cubic boron nitride, nitrogen antisite on the boron site, charge +1, spin 1/2, about C3v symmetry by r2SCAN on HSE06 geometries → integrated spin density summed over all B sites 0.04 electrons, integrated spin density summed over all N sites 0.96 electrons